[WC] α-Ti, (0001) surface, film thickness 11.5 Å: average DOS within approximately ±0.2 eV of the Fermi level = 1.409 states/eV per atom
[WC] VZn3 (Pm-3m): average DOS within approximately ±0.2 eV of the Fermi level = 0.475 states/eV per atom, avg. Fermi velocity v_F = 3.716 10⁵ m/s
[rev-vdW-DF2] ZnSiTe3 (R3m), two-dimensional (2D) nanosheet, 2-layer: average DOS within approximately ±0.2 eV of the Fermi level = 0.426 states/eV per atom
[r2SCAN] CaN2 (I4/mmm), (100) surface, film thickness 3.5 Å: average DOS within approximately ±0.2 eV of the Fermi level = 0.474 states/eV per atom